Computed values

Within PBEsol, a neutral Se vacancy (site 1 of 4) in ZrVSe4 (Pc) (24-atom cell) is found to have a N(E) within ~0.4 eV of E_F of 0.376 states/eV per atom, a spin polarization near E_F of 82.60 %, a total magnetization of the cell of 6 μB and a highest spin magnetic moment among all atomic sites of 1.555 μB.

MgCu2O3 (Pmmn) was studied in PBEsol, where its N(E) within ~0.4 eV of E_F equals 0.347 states/eV per atom.

Within PBEsol, Cu (#225) is found to have a N(E) within ~0.4 eV of E_F of 0.340 states/eV per atom.

CoNi3Si4 (#6) was studied in PBEsol, where its N(E) within ~0.4 eV of E_F equals 0.292 states/eV per atom.

Ga substituting for Si in SnSiGe2 (P-4m2) (25% Ga) was studied in PBE, where its N(E) within ~0.4 eV of E_F equals 0.192 states/eV per atom.

Within RPBE, Sb replacing Ni (Sb_Ni) in NiAl2O4 spinel (on 1 of 4 sublattice sites) is found to have a N(E) within ~0.4 eV of E_F of 0.276 states/eV per atom, a spin polarization near E_F of -99.17 %, a total magnetization of the cell of 4.999 μB and a highest spin magnetic moment among all atomic sites of 1.468 μB.

Within PW91, P replacing Sn (P_Sn) (next to 4 Si) in Si3GeSn2 (#156) (12.5% P-doped) is found to have a N(E) within ~0.4 eV of E_F of 0.175 states/eV per atom.

Sn3Ge2Si (#156) was studied in r²SCAN, where its N(E) within ~0.4 eV of E_F equals 0.037 states/eV per atom.

CuPtAl6 (#123) was studied in PBE, where its N(E) within ~0.4 eV of E_F equals 0.369 states/eV per atom and its ΔH_mix relative to CuAl3 (Pm-3m) and PtAl3 (Pm-3m) equals -6.111 meV atom⁻¹.

ordered TiNiGe0.5Si0.5 (#31) was studied in PBEsol, where its N(E) within ~0.4 eV of E_F equals 0.566 states/eV per atom.

A neutral missing Al atom (V_Al) (4-fold site) in CaAl2CGe (#156) (30-atom simulation cell) was studied in PBEsol, where its N(E) within ~0.4 eV of E_F equals 0.178 states/eV per atom.

Within r2SCAN+rVV10, a neutral missing Hg atom (V_Hg) in CsCl-type LaHg (#221) (32-atom simulation cell) (remark: doubtful) is found to have a N(E) within ~0.4 eV of E_F of 1.089 states/eV per atom.

Y4In3Cu (#229) was studied in r²SCAN, where its N(E) within ~0.4 eV of E_F equals 0.630 states/eV per atom, its modulus of rigidity (Hill average) equals 32.05 GPa, its polycrystalline Young's modulus (Hill) equals 82.69 GPa, its ΔH_mix relative to YCu (Pm-3m) and YIn (Pm-3m) equals 28.52 meV atom⁻¹, its Poisson's ratio (Hill) equals 0.290 and its polycrystalline longitudinal elastic wave velocity v_l equals 4.167 km/s.

A neutral missing S atom (V_S) (site 2 of 3) in ordered Hf0.5Zr0.5S1.5Te0.5 (#156) (24-atom simulation cell) was studied in optB88-vdW, where its N(E) within ~0.4 eV of E_F equals 0.357 states/eV per atom.

Within LAK, ordered Hf0.75Ti0.25N (#221) is found to have a N(E) within ~0.4 eV of E_F of 0.368 states/eV per atom.

Within PBE+D3(BJ), Cl replacing S (Cl_S) (site 3 of 6) in PdZrWS6 (#8) (on 1 of 18 sublattice sites) is found to have a N(E) within ~0.4 eV of E_F of 0.201 states/eV per atom.

A neutral Ba vacancy in cubic perovskite BaNbO3 (Pm-3m) (40-atom cell) was studied in PBE (remark: doubtful), where its N(E) within ~0.4 eV of E_F equals 0.228 states/eV per atom.

Within GFN1-xTB (tight binding), 1T-PtSe2 (P-3m1) is found to have a N(E) within ~0.4 eV of E_F of 0.335 states/eV per atom.

A neutral Mg interstitial (Mg_i) in C15 Mg2La (24-atom simulation cell) was studied in PBEsol, where its N(E) within ~0.4 eV of E_F equals 0.883 states/eV per atom.

Within LDA, ordered TaW0.5Mo0.5S4 (#25) is found to have a N(E) within ~0.4 eV of E_F of 0.411 states/eV per atom.

filled skutterudite LaFe4Sb12 was studied in PBE (remark: doubtful), where its N(E) within ~0.4 eV of E_F equals 0.379 states/eV per atom and its spin polarization near E_F equals -50.33 %.

Within r²SCAN, Ga substituting for Sn (next to 4 C) in Sn3C2Ge (P63mc) (5.56% Ga) is found to have a N(E) within ~0.4 eV of E_F of 0.131 states/eV per atom.

Sb replacing Se (Sb_Se) (site 1 of 4) in NbMo3S4Se4 (#6) (25% Sb-doped) was studied in LDA, where its N(E) within ~0.4 eV of E_F equals 0.277 states/eV per atom.

Within LAK, Ti2IrPtSi4 (#6) (+1.5% biaxial strain in the (100) plane, indexed on the ordered cell) is found to have a N(E) within ~0.4 eV of E_F of 0.440 states/eV per atom.